Crystal, Case, Theory, Remark, Result
W(110)–monoclinic HfO2(010)–W(110) junction with O added at an areal density of 5.6 nm⁻², "C on O's site (1.5 Å outside the electrode's outer plane; nearest its centre are C at 0.0 Å, W at 2.0 Å and W at 2.1 Å) in a stack", PBEsol on r²SCAN geometries, atoms' shifts narrowly missed their lab check; one small model of the interface, "initial-state W 4f binding energy shift due to the defect, for a single atom 2.0 Å from the defect centre -0.28 eV; initial-state W 4f binding energy shift due to the defect, for a single atom 2.1 Å from the defect centre -0.01 eV; initial-state Hf 4f binding energy shift due to the defect, for a single atom 2.2 Å from the defect centre -0.29 eV; initial-state Hf 4f binding energy shift due to the defect, for a single atom 2.4 Å from the defect centre -0.08 eV; initial-state W 4f binding energy shift due to the defect, for a single atom 2.5 Å from the defect centre 0.29 eV; initial-state O 1s binding energy shift due to the defect, for a single atom 2.8 Å from the defect centre -0.04 eV"
H2O2* → OOH* + H* on EtCp-precovered Ir(111) (1.9 EtCp/nm²), 1.61 nm² surface supercell, rev-vdW-DF2, -, "O–H distance in the transition state, breaking bond 1.36 Å; TS imaginary mode frequency with a frozen slab (absolute value) 1068 cm⁻¹; net atomic Bader charges summed over the adsorbate in the transition state -0.30 e; ΔZPE‡ (forward) -0.17 eV"